Calculated properties

r2SCAN with HSE06 band edges + a polaron self-interaction correction predicts that Si replacing Ti (Si_Ti) in cubic perovskite STO (remark: a charge may not be stable) has a 0–0 transition energy for electron capture starting from charge state +1 of 2.67 eV, a Franck–Condon shift for electron capture at charge +1 of 1.07 eV, a mean phonon energy Eph for capture of an electron by the +1 charge state of 60 meV, a lower bound on the Huang–Rhys factor S for electron capture in charge state +1 of 17.8, a classical NMP barrier (e⁻ capture, initial charge state +1) of 0.59 eV and a PL band width W(300 K) for electron capture by the +1 state of 0.66 eV.
r2SCAN+rVV10 gives a C atom (bonded to 2 H, C and Ga; one of 2 alike) of intact adsorbed GaEt3 on clean amorphous InGaZnO4 surface (areal coverage of 0.86 per square nanometer) (remark: one small patch, and a learned potential made the glass; partly dissociated, with a bond stretched by over 18%; at best metastable, as a reacted form is lower) a min. C-H bond distance of 1.09 Å, a maximum C–H bond length of 1.10 Å, a length of the C–C bond of 1.53 Å, a d(C–Ga) of 1.95 Å and a height h above the top non-H atom of the adsorbate-free slab of 1.1 Å.
ωB97M-V/C-PCM//B3LYP-D4 gives the aqueous cleavage of the In-O bond of In(OH)2(H2O)-OSn(OH)3 (a cluster model of an oxide of In, Ga, Zn or Sn, such as IGZO or ITO) by oxalic acid (3 additional explicit water molecules, 1 M etchant, pathway in which the metal first binds the incoming group) (remark: this method missed its lab check; no saddle was found, so a constrained structure stands in for it; includes the metal's uptake of water; the metal may hold too few waters; forms with a further bridge, which can be much lower, were left out) a free energy of the second transition state (formation of the In–O bond) relative to the isolated reactants at 25 °C of -7.4 kJ/mol.
DFT-HSE06 predicts that an interstitial Fe atom (Fe_i) in α-aluminum oxide (charge +1, spin 3/2, about Ci symmetry, nucleus: Al with 6 O at 1.84 to 1.97 Å, 3.68 Å from the atom with the most spin, mean of 2 alike) (remark: the isotropic part lacks core polarization) has a smallest-magnitude principal value of the ²⁷Al hyperfine tensor of 0.99 MHz, a ²⁷Al principal hyperfine constant Aii (middle in magnitude) of 1.11 MHz and a largest-magnitude principal value of the ²⁷Al hyperfine tensor of 2.44 MHz.
LAK on r2SCAN geometries predicts that a Zn atom (bonded to 4 O at 1.93 to 2.05 Å) in amorphous indium gallium zinc oxide with an atomic ratio of In:Ga:Zn = 1:1:2 (melt-quench model no. 3, without defects) (remark: such values missed their lab check; a learned potential made the glass) has a nuclear quadrupole coupling constant C_Q of ⁶⁷Zn of 22.0 MHz.
optB88-vdW//rev-vdW-DF2 predicts that the reaction MoO(OH)I2* → MoOI2* + OH* on Mo(110) (remark: this method puts whole depositions too far uphill) has an energy change of the surface reaction, each species adsorbed on its own of -0.23 eV.
DFT-r2SCAN predicts that an In atom (bonded to 6 O; 3.70 Å from the defect) at an O vacancy holding one H (charge -1; as H on metal; the missing O was bonded to 3 Ga; nearest metals Ga at 1.6 Å, In at 1.8 Å, Ga at 2.1 Å, Ga at 3.1 Å and Ga at 3.4 Å) in non-crystalline In-Ga oxide of metal composition In:Ga = 1:5 (remark: such values missed their lab check, which had only other elements; a learned potential made the glass; metals trap two of the electrons, and in HSE06 such forms are almost never as stable as charge +1; the sign means little, as η is near 1) has a ¹¹⁵In quadrupolar coupling constant C_Q of 221 MHz and an EFG asymmetry parameter η of 0.93.
ωB97M-V/SMD//B3LYP-D4 predicts that the aqueous cleavage of the Ge-F bond of [GeF5-F]²⁻ by water (helped by HF) (dissociative reaction path, 1 M etchant, 3 added explicit waters) (remark: this method missed its lab check; the change with temperature is unreliable; continuum solvation is poor at so high a charge) has a Gibbs free energy barrier at 80 °C (largest rise from the reactants or any preceding minimum) of 92.2 kJ/mol and a lg(k/s⁻¹) per bond from Eyring theory at 80 °C and c(etchant) = 1 mol/L of -0.8.